DFT results

Q: What does r2SCAN+rVV10 on rescaled r2SCAN geometries give for the bound vacancy–fluorine pair in Cu (copper) (Fm-3m) (F coordinated by 12 Cu) (remark: not checked against measurements)?
A: The interstitial F–vacancy binding energy without zero-point correction (positive = attractive) is 2.23 eV.

Task: estimate the DD-r2SCAN result for Ag_Ti in rutile titanium dioxide (spin magnetic moments of 0 and 1 μB in charge states +1 and 0, respectively) (remark: the same atoms are lower as another defect; depends on the cell's size; the host also self-traps holes; such barriers missed their lab check, and real ones can be far lower).
Answer: classical thermal barrier for hole capture from the 1D configuration-coordinate model, starting charge state 0 0.00 eV and non-radiative hole-capture barrier by Marcus theory, starting from charge state 0 0.00 eV

Task: estimate the r2SCAN result for a Hf atom (bonded to 5 O at 2.05 to 2.32 Å, 1 Al at 2.76 Å and 1 Ti at 2.84 Å; 1.8 Å into the amorphous HfO2 from the electrode's outer plane) in a stack of Ti3AlC(001)/amorphous HfO2/Ti3AlC(001) (remark: one small model of the interface; the stack's own moments are left out).
Answer: hafnium net charge from Bader partitioning of the ground-state density 1.78 e and electron gain Δn at the core-hole site (bands within ~1 eV of EF) 0.63

Q: What does B2GP-PLYP-D3(BJ)//ωB97X-D3(BJ) give for gaseous RhCp(C4H6) (name: (butadiene)(cyclopentadienyl)rhodium) (remark: not checked against measurements)?
A: The IE_v is 7.28 eV and the adiabatic ionisation potential (AIP) is 6.86 eV.

Q: What does r2SCAN give for Nb_Mg in MgO (magnesium oxide) (Fm-3m) (lowest-energy configuration for each charge state) (remark: the supercell may bias an open shell's anisotropy; not checked against measurements)?
A: The (dE_f/dε_∥)_min over orientations, (001) biaxial strain, tension positive, q = +1, EF = E_VBM is -115 meV/%, the max. slope of formation energy vs. (001) biaxial tensile strain across orientational variants of the defect, q = +1, EF = VBM is -76 meV/%, the rate of change of the formation energy with uniaxial-stress tensile strain along [110], q = +1, Fermi energy at the valence band edge, lowest value over orientations is -55 meV/% and the maximum strain derivative of the defect formation energy over orientations, uniaxial tension along [110], charge state +1, Fermi level at the VBM is -36 meV/%.

Task: estimate the harmonic transition-state theory on rev-vdW-DF2 result for the decomposition Si3H8* → SiH3SiHSiH3* + H* over Ni-terminated δ-Ni2Si(100), indexed with b < a < c (remark: this method missed its lab check on barriers; the barrier may be too low, as DFT didn't follow the whole path; it probably has a faster way to split).
Answer: log10 of the fraction of gas-phase collisions with the surface that lead to reaction at 300 °C 0.0

Task: estimate the RPBE result for the hydrogen-containing 70° asymmetric GB with boundary planes (10 -6 -4 1) and (8 -6 -2 -9) in hcp ruthenium (lowest-energy decoration found, 1.99 solute atoms per nm²) (remark: not checked against measurements).
Answer: average segregation energy per solute atom, referenced to the solute's most stable site in bulk Ru (negative = bound) -0.36 eV

Q: What does r2SCAN give for an O atom (bonded to 1 In, 2 Ga and 1 Zn; 3.73 Å from the defect) at interstitial H (charge +1; as a hydroxyl; nearest metals Ga at 2.3 Å, Zn at 2.5 Å, Zn at 2.6 Å, Ga at 2.6 Å and Zn at 2.8 Å) in melt-quenched amorphous InGaZnO4 (quench rate 270 K/ps) (remark: not checked against measurements; a learned potential made the glass; includes a lasting rearrangement of the glass; without the cell's charged background, about 0.2 eV higher per unit of positive charge; with the core hole its sign may differ)?
A: The O 1s binding energy shift without final-state effects, relative to the O average in the defect-free film is -0.30 eV and the O 1s binding energy shift without final-state effects, relative to the same atom in the absence of the defect is 0.04 eV.

Task: estimate the r2SCAN + dilute-defect thermodynamics result for ScAl (Pm-3m) (Al excess of 0.2 at.%) (remark: this method missed its lab check on diffusion in compounds; a lower path may exist).
Answer: Ea = E_f + Em for diffusion by the Sc interstitial mechanism at 300 °C, effective value 5.66 eV

Q: What does r2SCAN+rVV10 give for Cl-substituted a-HfO2 (initially bare, 7.5 O nm⁻² replaced, 2 Cl for each) (1.20 nm² slab cell) (remark: a rebuilt layer, which a real surface needn't reach; one patch of a glass that a learned potential made; the slab may be too thin)?
A: The highest occupied state of the slab's upper half relative to the vacuum level is -8.33 eV and the conduction band minimum of the slab's upper half relative to vacuum is -4.91 eV.

Q: What does PBE0-D4//rev-vdW-DF2 give for solid Hf(C9H27Si4)(NMe2)3 (C9H27Si4 has SMILES C[Si](C)(C)[Si-]([Si](C)(C)C)[Si](C)(C)C) (R3c phase, molecular solid, 2 formula units in each primitive cell) (remark: the same calculation in rev-vdW-DF2 missed its lab check on differences between like compounds; melting and decomposition are ignored; this method overstates metal-organics' vapor pressures, on average over tenfold)?
A: The vapour pressure at 25 °C expressed as log₁₀(p/Pa) is -1.6, the vapour pressure at 125 °C expressed as log₁₀(p/Pa) is 3.2, the vapour pressure at 175 °C expressed as log₁₀(p/Pa) is 4.8, the vapour pressure at 225 °C expressed as log₁₀(p/Pa) is 6.1 and the sublimation point at 1 Torr is 370 K.

Q: What does transition-state theory on optB88-vdW//r2SCAN+rVV10 give for the reaction [C2H3O2]* + MoCp2H2 → H* + [C2H3O2]MoH(C5H5)2* (MoCp2H2 = bis(cyclopentadienyl)dihydridomolybdenum) at a full inhibitor layer of acetic acid (bound by AcOH → C2H3O2* + ½ H2; 7.4 per nm²) on bare W(110) (1.48 nm² cell, gas at 10 Pa) (remark: not checked against measurements; from a constrained structure, not a true saddle; the final products' energy is unknown; with estimated vibrations)?
A: The log10 of the net turnover frequency in s⁻¹ at 150 °C, neglecting competing reactions is -100.6, the log10 of the net turnover frequency in s⁻¹ at 250 °C, neglecting competing reactions is -81.5 and the log10 of the net turnover frequency in s⁻¹ at 350 °C, neglecting competing reactions is -68.6.

Q: What does LAK on r2SCAN geometries give for an O atom (neighbours Ga at 1.84 Å (which has 4 O), Ga at 1.89 Å (5 O), Ga at 2.03 Å (5 O); H at 1.88 Å; 1.88 Å from the defect) at interstitial H (charge 0; as H on metal; nearest metals Ga at 2.0 Å, Ga at 2.4 Å, Ga at 2.9 Å, Ga at 3.0 Å and Ga at 3.0 Å) in amorphous oxide of Ga and Zn in the atomic ratio 5:1 (remark: a learned potential made the glass; this form is never the stable one in HSE06)?
A: The s-orbital spin population in the atom's PAW sphere is 0.010 electrons and the l = 1 projected spin population in the atom's PAW augmentation sphere is 0.128 electrons.

Task: estimate the r2SCAN-D4//PBE0-D3(BJ) result for the gas-phase reaction Al(iPr-amd)(CH3)2 → Al(CH3CH(CH3)NC(CH2)NCH(CH3)CH3)(CH3) + CH4 (iPr-amd: N,N'-diisopropylacetamidinate) (remark: the same calculation in ωB97M-V missed its lab check on main-group barriers).
Answer: ΔH‡ at 298 K for one step 236.5 kJ/mol

Task: estimate the harmonic transition-state theory on RPBE//rev-vdW-DF2 result for the reaction Zn(C2H5)(hfac)* → Zn(hfac)* + C2H5* on Rh(111) (hfac: hexafluoroacetylacetonate).
Answer: base-10 logarithm of the per-site reverse rate constant in s⁻¹ at 300 °C and unit coverages 12.5 and log10 of the fraction of gas-phase collisions with the surface that lead to reaction at 300 °C -9.2

Task: estimate the r2SCAN+rVV10 result for the reaction NH2* + aniline → NHPh* + NH3 (surface group's replacement) on dimerized silicon (100)-(2×1) whose dimers each carry one hydrogen atom and one NH2 group, the latter always on the same side of the row (A_cell = 1.18 nm²) (remark: not checked against measurements).
Answer: initial-state adsorption energy ΔE_ads (negative if energetically favourable) -0.63 eV, final-state energy with the by-product desorbed, referenced to the isolated reactants -0.22 eV, reaction energy ΔE at the best site sampled, with reactants and products at infinite separation -0.32 eV, reaction energy ΔE from non-interacting reactants to adsorbed products, desorption not included -0.59 eV and desorption energy E_des of the gaseous product 0.37 eV

Q: What does one-shot HSE06 on r2SCAN+rVV10 orbitals and geometries give for a slab model of the monoclinic ZrO2 (-111) surface (P21/c, free-standing, 2 cation layers) (H2O adsorbed on both faces, 4 per 44 Å² on each) (remark: not checked against measurements; some molecules are loosely bound and turn easily; sensitive to the arrangement of H; the k-mesh can miss a band edge)?
A: The VBM depth below the mean vacuum level of the two faces is 6.37 eV, the EA (average of both surfaces) is 0.69 eV and the theoretical energy gap (counting any surface states) is 5.7 eV.

Task: estimate the r2SCAN on r2SCAN+rVV10 geometries result for one NO molecule in PSG with a 1:8 P:Si atomic ratio (modeled as Si32P4O74) (passing through a ring of 9 Si, 1 P and 10 O at one periodic cell's bottleneck, centred 1.48 Å from the nearest atom of the undisturbed structure, closest contact 2.53 Å between N of the gas and O of the glass) (remark: not checked against measurements; the glass is a bond-switching model; the search can miss sites where the gas takes an electron or reacts).
Answer: ETS − E_gas for permeation (TS: highest point of the easiest path through the glass, gas: free-gas reference state) 0.94 eV and diffusion barrier (highest point on the lowest-barrier path through the glass, relative to the lowest-energy site) 1.10 eV

Q: What does rev-vdW-DF2//r2SCAN+rVV10 give for the reaction Sc* + 3 F* + 2 Si(CH3)3(OCH3)(g) → Sc vacancy + ScF(OCH3)2(g) + 2 SiF(CH3)3(g) at a top Sc atom (originally bonded to 5 F) on fivefold-coordinated site on ScF3(100) (1.62 nm² slab cell) (remark: r2SCAN+rVV10 missed its lab check on which materials etch; the vacancy's form may be peculiar to r2SCAN+rVV10)?
A: The ΔE_overall per atom removed is 5.02 eV.

Q: What does r2SCAN+rVV10 with PBEsol's Born charges and ε∞ give for rutile TiO2 ((110) film strained 25% of the way to the lattice of RuO2, space group Cmmm, the ideal rutile cell's axes a ≤ b, single domain at 0 K and fixed strain) (remark: this method missed its lab check; functionals disagree on whether it's polar; its symmetry isn't settled; undoped rutile TiO2 comes out much too soft)?
A: The ΔD/(ε0 ΔE) normal to the film between E = ±1 MV/cm is 231, the induced OOP polarization at a bias field of 1 MV/cm is 20.35 μC/cm2 and the capacitive energy density at 1 MV/cm (E ⊥ film plane) is 7.71 J/cm³.

Task: estimate the r2SCAN result for an In atom (neighbours O at 2.06, 2.17, 2.20 and 2.44 Å; H at 1.75 Å; nearest metal Zn at 3.07 Å; 1.75 Å from the defect) at an O vacancy holding two H (charge 0; as two H on metals; the missing O was bonded to 1 In and 3 Zn; nearest metals Zn at 1.9 Å, Zn at 2.1 Å, In at 2.1 Å, Zn at 2.8 Å and Zn at 3.3 Å) in a-In–Ga–Zn–O with cation ratio In:Ga:Zn = 3:1:1 (remark: not checked against measurements; a learned potential made the glass; with the core hole its sign may differ).
Answer: In 1s binding energy shift without final-state effects, relative to the In average in the defect-free film 0.53 eV and In 1s binding energy shift without final-state effects, relative to the same atom in the absence of the defect 0.10 eV

Q: What does r2SCAN give for Ru_C in 4H-silicon carbide (Wyckoff 2a site, 4-fold coordinated by Si, mean neighbour distance 1.89 Å) (remark: the spin is unsure)?
A: The m_loc(Ru), q = +3, PAW-sphere projection is 0.82 Bohr magnetons, the m_loc(Ru), q = +2, PAW-sphere projection is 1.34 Bohr magnetons, the m_loc(Ru), q = +1, PAW-sphere projection is 0.77 Bohr magnetons and the m_loc(Ru), q = -1, PAW-sphere projection is 0.03 Bohr magnetons.

Q: What does r2SCAN+rVV10 with PBEsol's Born charges and ε∞ give for the Ruddlesden–Popper (RP) compound Sr2HfO4 (film orientation: (001), biaxial strain: +2%, SG: P42/ncm, axes: ideal RP cell, a ≤ b, T: 0 K, single domain, constant strain) (remark: not checked against measurements)?
A: The ΔD/(ε0 ΔE) normal to the film between E = ±1 MV/cm is 12.9, the induced OOP polarization at a bias field of 1 MV/cm is 1.05 μC/cm2 and the capacitive energy density at 1 MV/cm (E ⊥ film plane) is 0.53 J/cm³.

Q: What does r2SCAN+rVV10 give for the reaction MoO2Cl* + H2 → MoHO2* + HCl on TiN(111), with a full layer of O in the places of the next N, and H on one O in three, carrying the product of O-H* + MoO2Cl2 → O-MoO2Cl* + HCl (in-plane cell area 0.93 nm²) (remark: a structure isn't fully relaxed)?
A: The H–Cl separation at the saddle point for the bond that forms is 1.34 angstrom, the Mo–H separation at the saddle point for the bond that forms is 1.77 angstrom, the H-H distance at the transition state, for a bond that the reaction breaks is 1.46 angstrom and the minimum possible magnitude of the transition state's imaginary frequency is 465 cm-1.